Simulation summary

indium phosphide (InP), S_P–Va_In complex, charge 0, spin 1, about Cs symmetry, nucleus: In with 4 P at 2.54 to 2.57 Å, 2.56 Å from the atom with the most spin, mean of 2 alike by DD-PBE0 on HSE06 geometries (remark: the ground state is unsure) → net spin on the atom (in its Voronoi cell) 0.004 electrons
the reaction SiH4* → SiH3* + H* on Mo(110) precovered with 6.2 I per nm², 1.12 nm² cell by r2SCAN+rVV10//rev-vdW-DF2 (remark: the same calculation in rev-vdW-DF2 missed its lab check on clean surfaces' barriers; an adsorbed state may be short-lived; the saddle is mainly another motion than the bond's breaking) → reverse activation barrier from the separately adsorbed products 1.43 eV
hydrogen interstitial close to the amorphous La2O3/amorphous SiO2 interface, 3.5 Å into the amorphous SiO2 from interface 2, bonded to 1 O at charge +1, bonded to 1 Si at charge -1 by HSE06 (remark: one site in one model) → net spin moment (charge state 0) 1 μB, intrinsic atomic orbital (IAO) charge of the H atom (charge state 0) 0.01 e, largest Hirshfeld spin of one atom, on H (charge state 0) 0.84 μB
N2H4* → NH2NH* + H* on acac-precovered Rh(211) (1.7 acac/nm²), 1.78 nm² cell, acac: acetylacetonate by harmonic transition-state theory on r2SCAN+rVV10//rev-vdW-DF2 (remark: the same calculation in rev-vdW-DF2 missed its lab check on clean surfaces' barriers; the slab's lower magnetic state isn't used) → log10 of the forward rate constant in s⁻¹ (200 °C) 6.2, log10 of the forward rate constant in s⁻¹ (300 °C) 7.5, log10 of the forward rate constant in s⁻¹ (400 °C) 8.4, log10 of the backward rate constant in s⁻¹ (300 °C, per site at unit coverages) 4.4
initially bare (100) surface of NbN after replacing 5.2 N per nm² with 3 Cl each, removal of one surface atom as NbCl5(g), 0.78 nm² cell by rev-vdW-DF2//r2SCAN+rVV10 (remark: not checked against measurements; a rebuilt layer, which a real surface needn't reach; an upper bound; r2SCAN+rVV10's magnetism here may be an artefact; the slab may be too thin) → removal energy (at the easiest site found, with any ligands taken from the surface) 4.11 eV
m-ZrO2, point defect Tc_Zr, charge -1, spin 1, about C1 symmetry, nucleus: O with 2 Zr at 2.04 to 2.13 Å and 1 Tc at 2.10 Å, 2.1 Å from the atom with the most spin by HSE06 → principal ¹⁷O hyperfine value (smallest in size) -2.30 MHz, principal ¹⁷O hyperfine value (middle in size) 3.49 MHz, principal ¹⁷O hyperfine value (largest in size) 5.50 MHz, core-polarization part of the isotropic ¹⁷O hyperfine coupling 0.94 MHz
Zn_Al near the a-Al2O3/a-InGaZnO4 interface, 5.0 Å into the amorphous Al2O3 from interface 1, at a site bonded to 5 O by HSE06 (remark: one site in one model) → net spin moment (charge state 0) 1 μB, length of the Zn atom's shortest bond, to O (charge state 0) 1.922 Å, intrinsic atomic orbital (IAO) charge of the Zn atom (charge state 0) 1.57 e, largest Hirshfeld spin of one atom, on O (charge state 0) 0.77 μB
amorphous In-Ga-Zn oxide (In:Ga:Zn = 3:2:1), In atom (bonded to 6 O; 3.78 Å from the defect) at an O vacancy holding one H (charge -1; as H on metal; the missing O was bonded to 1 In, 1 Ga and 1 Zn; nearest metals In at 1.7 Å, Ga at 1.8 Å, Ga at 2.7 Å, Ga at 3.1 Å and In at 3.7 Å) by r²SCAN (remark: not checked against measurements; a learned potential made the glass; metals trap two of the electrons, and in HSE06 such forms are almost never as stable as charge +1; includes a lasting rearrangement of the glass; without the cell's charged background, about 0.2 eV higher per unit of positive charge; with the core hole its sign may differ) → initial-state In 1s binding-energy shift (relative to its element's mean in the defect-free film) -0.05 eV, initial-state In 1s binding-energy shift (relative to the same atom without the defect) -0.08 eV